[r2SCAN] Ca2In3Ge2 (Cmmm): plasma energy = 5.45 eV, vF,rms = 8.72 ×10⁵ m/s, product of electrical resistivity ρ and carrier mean free path λ = 15.2 ×10⁻¹⁶ Ω m², ħω_p,min = 4.89 eV, maximum plasma frequency = 6.05 eV, figure of merit ρλ along the optimal transport axis = 13.0 ×10⁻¹⁶ Ω m²
[r2SCAN] V₂W₃ (#2): ε1 at 633 nm = -1.1, imaginary part of the relative permittivity at 633 nm = 24
[r2SCAN] Nb₃W₂Mo₃ (#71): elastic modulus c11 = 446 GPa, elastic modulus c12 = 152 GPa, elastic modulus c13 = 143 GPa, elastic modulus c22 = 382 GPa, elastic modulus c23 = 208 GPa, elastic modulus c33 = 382 GPa
[r2SCAN+rVV10] KTl2AgCl4 (Imma): average Bader charge of K = 0.84 e, average Bader charge of Tl = 0.72 e, average Bader charge of Ag = 0.62 e, average Bader charge of Cl = -0.72 e
[r2SCAN+rVV10] La₅Sn₂N₂ (#123): interband ε2 averaged over 800–2500 nm = 10
[r2SCAN] Ti5AlSb2 (I4/mcm) (remark: metallic, and in good metals electrons carry most of the heat): bulk-to-shear modulus ratio = 1.74, vl = 6.10 km/s, transverse acoustic velocity = 3.48 km/s, average speed of sound = 3.87 km/s, Debye temperature θD = 441 K, κph,min = 1.1 W/m-K
[r2SCAN] YIr2Ge2 (P4/nmm): orbital-resolved DOS at EF for Y 4d (eV⁻¹ per Y atom) = 0.64, orbital-resolved DOS at EF for Ir 5d (eV⁻¹ per Ir atom) = 0.39, orbital-resolved DOS at EF for Ge 4s (eV⁻¹ per Ge atom) = 0.031, orbital-resolved DOS at EF for Ge 4p (eV⁻¹ per Ge atom) = 0.31
[HSE06] Sr₈PdRh₃O₁₆ (#82): computed smallest direct gap = 1.39 eV
[r2SCAN] YMg₉Pd₂ (#141): Mg–Pd nearest-neighbor distance = 2.77 Å, dNN(Mg–Mg) = 2.84 Å, Y–Mg nearest-neighbor distance = 3.56 Å
[HSE06] Li₅CoCl₈ (#65): computed smallest direct gap = 3.78 eV, computed band gap including spin-orbit coupling = 3.62 eV
[r2SCAN] Hf3Zr3MnBi2 (P-62m): Zr quadrupolar coupling constant CQ (absolute value) = 13.0 MHz, highest-frequency Zr NQR line = 3.78 MHz, electric field gradient (EFG) Vzz at manganese nuclei = 2.77 ×10²¹ V/m², (Vxx − Vyy)/Vzz at the Mn site = 0.05, Mn quadrupolar coupling constant CQ (absolute value) = 22.1 MHz, highest-frequency Mn NQR line = 6.64 MHz
[r2SCAN] ScRu₂RhC (#123): Sc 3d orbital occupancy per atom = 1.7, occupied Sc 3d band centre relative to EF = -2.40 eV, Ru 4d orbital occupancy per atom = 7.1, occupied Ru 4d band centre relative to EF = -2.55 eV, Rh 4d orbital occupancy per atom = 8.0, occupied Rh 4d band centre relative to EF = -3.22 eV
[r2SCAN] Ni₆Zn₅Si (#71): ε1 at 633 nm = -7.8, imaginary part of the relative permittivity at 633 nm = 14
[r2SCAN+rVV10] C₅H₉N₃O₂ (#14): enthalpy of formation = -0.31 eV per atom
[r2SCAN+rVV10] Ca₃Cu₂Sn₂P₄ (#164): optical reflectivity R at 450 nm = 48 %, optical reflectivity R at 550 nm = 44 %, optical reflectivity R at 633 nm = 41 %, optical reflectivity R at 650 nm = 40 %
[r2SCAN] Zn₃Rh₃O₈ (#166): orbital-resolved DOS at EF for Zn 3d (eV⁻¹ per Zn atom) = 0.015, orbital-resolved DOS at EF for Rh 4d (eV⁻¹ per Rh atom) = 0.56, orbital-resolved DOS at EF for O 2p (eV⁻¹ per O atom) = 0.12